* amorphous phase of InGaZnO4 (270 K/ps quench), O atom (bonded to 1 In and 2 Ga; to 1 In, 1 Ga and 1 Zn without the defect; 2.31 Å from the defect) at an O vacancy holding one H (charge -1; as H on metal; the missing O was bonded to 2 In and 2 Ga; nearest metals Ga at 2.1 Å, In at 2.4 Å, Ga at 2.4 Å, In at 2.8 Å and In at 3.2 Å): LAK on r2SCAN geometries (remark: such values missed their lab check; a learned potential made the glass; it may ionize in a larger cell; metals trap two of the electrons, and in HSE06 such forms are almost never as stable as charge +1; includes a lasting rearrangement of the glass) quadrupole coupling C_Q of ¹⁷O 5.02 MHz
* a-InGaZnO (In:Ga:Zn = 2:1:1), O atom (bonded to 1 In, 1 Ga and 1 Zn; 2.65 Å from the defect) at an O vacancy holding two H (charge +2; as one H on metal and a hydroxyl; the missing O was bonded to 2 In and 2 Zn; nearest metals Zn at 1.9 Å, In at 2.2 Å, In at 2.2 Å, Zn at 2.6 Å and Zn at 3.5 Å): HSE06 on r2SCAN geometries (remark: such values missed their lab check; a learned potential made the glass) quadrupole coupling C_Q of ¹⁷O 4.93 MHz